## D022 NbAl3 (space group I4/mmm), +1.2% uniaxial strain along [001]
PBEsol results
computed VBM–CBM gap: 0.00 eV
observed: unstrained NbAl3 (tI8 (Al3Ti type), I4/mmm): band gap 0 eV (a metal, no gap)